Computed values

monoclinic hafnium oxide (space group #14), tungsten substitutional on hafnium complexed with a hafnium vacancy, charge -3, spin 1/2, about C1 symmetry, nucleus: Hf with 7 O at 2.06 to 2.25 Å, 3.48 Å from the atom with the most spin by HSE (remark: hardly checked against measurements for such a metal; the isotropic part lacks core polarization) => isotropic hyperfine coupling constant of ¹⁷⁷Hf 8.97 MHz, axial part (A∥ − A_iso)/2 of the ¹⁷⁷Hf hyperfine tensor -0.20 MHz